Calculated properties

RPBE run on SrPd5 [P6/mmm, hexagonal] (remark: not checked against measurements) finished: areal ballistic conductance for transport normal to the (0001) plane = 0.806 ×10¹⁵ S/m², areal ballistic conductance for transport normal to the (10-10) plane = 0.561 ×10¹⁵ S/m², areal ballistic conductance for transport normal to the (11-20) plane = 0.571 ×10¹⁵ S/m², areal ballistic conductance for transport normal to the (10-11) plane = 0.780 ×10¹⁵ S/m², mean ballistic G/A, averaged over all planes = 0.704 ×10¹⁵ S/m²
r2SCAN run on Mo3NiB3 [Cmcm, orthorhombic], r²SCAN geometry, a < b < c setting finished: areal ballistic conductance for transport normal to the (001) plane = 0.490 ×10¹⁵ S/m², areal ballistic conductance for transport normal to the (100) plane = 0.488 ×10¹⁵ S/m², areal ballistic conductance for transport normal to the (010) plane = 0.529 ×10¹⁵ S/m², areal ballistic conductance for transport normal to the (110) plane = 0.503 ×10¹⁵ S/m², areal ballistic conductance for transport normal to the (101) plane = 0.491 ×10¹⁵ S/m², areal ballistic conductance for transport normal to the (011) plane = 0.538 ×10¹⁵ S/m²